DFT results

| crystal | symmetry | system | theory | remark | result |
|---|---|---|---|---|---|
| gallium mononitride | - | scandium–nitrogen complex (Sc_Ga–N_i), charge state +1, Cs symmetry | PBEsol at r²SCAN's lattice | - | bond length N-N (at the defect) 1.261 Å |
| rhombohedral lanthanum aluminium oxide | #167 | nitrogen–nitrogen complex (N_O–N_O), C1-symmetric defect with net charge +2 | RPBE at r²SCAN's lattice | - | bond length N-N (at the defect) 1.296 Å |
| wurtzite AlN | P63mc | Ge on Al's site next to interstitial N, charge 0, Cs symmetry | PBEsol at r²SCAN's lattice | - | bond length N-N (at the defect) 1.467 Å |
| bare Al(111) | - | N atom (bonded to N, and to 3 Al of the surface) of intact adsorbed N2O, coverage 0.91 per nm² | r²SCAN+rVV10 | at best metastable, as a reacted form is lower | bond length N-N 1.34 Å; shortest bond length N-Al (to the surface) 1.95 Å; longest bond length N-Al (to the surface) 2.02 Å; height above the adsorbate-free surface's top heavy atom 1.1 Å |